PBEsol ΔSCF on r²SCAN+rVV10 geometries run on β-Si3N4(0001) (6.0 OH/nm², 6.0 NH/nm²), Cl atom (bonded to Al; accepting an H bond from N, accepting 2 H bonds from O) of intact adsorbed AlMe2Cl, adsorbed at an areal density of 0.67/nm² (remark: not checked against measurements; the surface is metastable, as it has a lower form; a bond of the surface opens) finished: core-level Cl 2p3/2 binding-energy shift (relative to Cl bonded to Al in gaseous AlMe2Cl) = -1.50 eV
HSE06 ΔSCF on r²SCAN+rVV10 geometries run on amorphous SiO2 with a surface Si-CH3 density of 4.1 nm⁻², Cl atom (bonded to Ta; Cl-Ta 2.31 Å; one of 4 alike) of intact adsorbed TaCl5, adsorbed at an areal density of 0.69/nm² (remark: not checked against measurements; one small patch, and a learned potential made the glass) finished: core-level Cl 2p3/2 binding-energy shift (relative to Cl bonded to Ta in gaseous TaCl5, a mean over 5 such atoms) = -1.84 eV
r²SCAN ΔSCF on r²SCAN+rVV10 geometries run on hydroxylated m-HfO2(001) at a bridging OH coverage of 7.6 nm⁻², Cl atom (in Cl5Si2; bonded to Si; Cl-Si 2.23 Å) of the adsorbed product of the step O-H* + Si2Cl6 → O-Si(SiCl3)Cl2* + HCl (SiCl3 = trichlorosilyl), adsorbed at an areal density of 0.95/nm² (remark: not checked against measurements; the product may have lower forms) finished: core-level Cl 2p3/2 binding-energy shift (relative to Cl bonded to Si in gaseous Si2Cl6) = -3.27 eV, initial-state part of the Cl 2p3/2 shift (relative to Cl bonded to Si in gaseous Si2Cl6) = -2.01 eV, final-state (screening) part of the Cl 2p3/2 shift (relative to Cl bonded to Si in gaseous Si2Cl6) = -1.26 eV
r²SCAN ΔSCF on r²SCAN+rVV10 geometries run on AlN (0001) face with adsorbed fluorine (F/top-layer Al atomic ratio = 0.75), Cl atom (bonded to Al, and to Al of the surface) of intact adsorbed AlMe2Cl, adsorbed at an areal density of 1.00/nm² (remark: not checked against measurements; the slab has an unscreened polarization field; at best metastable, as a reacted form is lower; a bond of the surface opens) finished: core-level Cl 2p3/2 binding-energy shift (relative to Cl bonded to Al in gaseous AlMe2Cl) = 0.86 eV, initial-state part of the Cl 2p3/2 shift (relative to Cl bonded to Al in gaseous AlMe2Cl) = 2.25 eV, final-state (screening) part of the Cl 2p3/2 shift (relative to Cl bonded to Al in gaseous AlMe2Cl) = -1.39 eV
r²SCAN ΔSCF on r²SCAN+rVV10 geometries run on bare W(110), Cl atom (in AlCl2; bonded to Al) of the adsorbed product of the step AlCl3 → AlCl2* + Cl*, coverage 0.88 per nm² (remark: not checked against measurements; the product may have lower forms) finished: core-level Cl 2p3/2 binding-energy shift (relative to Cl bonded to Al in gaseous AlCl3, after adding the adsorbate-free surface's work function) = -3.12 eV, initial-state part of the Cl 2p3/2 shift (relative to Cl bonded to Al in gaseous AlCl3, after adding the adsorbate-free surface's work function) = -0.84 eV, final-state (screening) part of the Cl 2p3/2 shift (relative to Cl bonded to Al in gaseous AlCl3, after adding the adsorbate-free surface's work function) = -2.28 eV
RPBE ΔSCF on r²SCAN+rVV10 geometries run on pristine molybdenum (110) substrate, Cl atom (bonded to Ta) of intact adsorbed TaCl5, adsorbed at an areal density of 0.89/nm² (remark: not checked against measurements; at best metastable, as a reacted form is lower; a charge-transfer final state, so the main line may lie higher) finished: core-level Cl 2p3/2 binding-energy shift (relative to Cl bonded to Ta in gaseous TaCl5, a mean over 5 such atoms, after adding the adsorbate-free surface's work function) = -3.87 eV
HSE06 ΔSCF on r²SCAN+rVV10 geometries run on bare amorphous Al2O3, Cl atom (bonded to Al) of intact adsorbed AlCl3, coverage 0.90 per nm² (remark: not checked against measurements; one small patch, and a learned potential made the glass; partly dissociated, with a bond stretched by over 18%; a bond of the surface opens) finished: core-level Cl 2p3/2 binding-energy shift (relative to Cl bonded to Al in gaseous AlCl3) = -1.50 eV
HSE06 ΔSCF on r²SCAN+rVV10 geometries run on bare monoclinic ZrO2(-111), Cl atom (in C2H6ClSi; bonded to Si, and to Zr of the surface) of reacted SiMe2Cl2 (split into C2H6ClSi (on O and Zr) and Cl (on Zr)), coverage 0.75 per nm² (remark: not checked against measurements; other products may be lower) finished: core-level Cl 2p3/2 binding-energy shift (relative to Cl bonded to Si in gaseous SiMe2Cl2) = -0.75 eV
HSE06 ΔSCF on r²SCAN+rVV10 geometries run on hydroxyl-terminated wurtzite ZnO(0001) with bridging OH at a surface density of 5.6 nm⁻², Cl atom (in AlCl2; bonded to Al, and to Zn of the surface) of reacted AlCl3 (split into AlCl2 (on O and Zn) and Cl (on Zn)), adsorbed at an areal density of 0.92/nm² (remark: not checked against measurements; the slab has an unscreened polarization field; other products may be lower) finished: core-level Cl 2p3/2 binding-energy shift (relative to Cl bonded to Al in gaseous AlCl3) = -3.66 eV